Calculated properties

* Tl2O, 2D sheet, bilayer, 0° twist, Tl atop Tl: PBEsol+D3(BJ) (remark: doubtful) WF 4.54 eV
* TaS2, 2D sheet, bilayer, one layer rotated by 180°, S directly above S: r2SCAN+rVV10 WF 5.15 eV
* HfSeTe, sheet, two layers, parallel, Te over Hf: DFT (r2SCAN) WF 4.91 eV
* C, 2D sheet, bilayer, 0° twist, C atop C: DFT (LDA) (remark: doubtful) WF 4.56 eV
* HfSTe, 2D sheet, two monolayers stacked with a 180° twist, tellurium above sulfur: optB86b-vdW (remark: doubtful) WF 4.96 eV
* MoSTe, 2D sheet, two monolayers in the same orientation, tellurium above sulfur: r2SCAN+rVV10 (remark: doubtful) WF 6.04 eV
* GeBiSbSe4, 2D sheet, two monolayers stacked with a 180° twist, selenium above bismuth: DFT (LDA) (remark: doubtful) WF 4.90 eV
* ScGe2SbS5, 2D sheet, two monolayers in the same orientation, sulfur above scandium: DFT (LDA) (remark: doubtful) WF 6.49 eV